DFT results

According to PBEsol, a (010) film of CaO3 (about 9 Å thick, with Se for the outermost O) has a mean nearest-neighbor separation of 1.754 Å, a z_max − z_min of the atomic positions of 9.284 Å and a separation between a replacement atom and the closest atom in the rest of the thin film of 1.959 Å.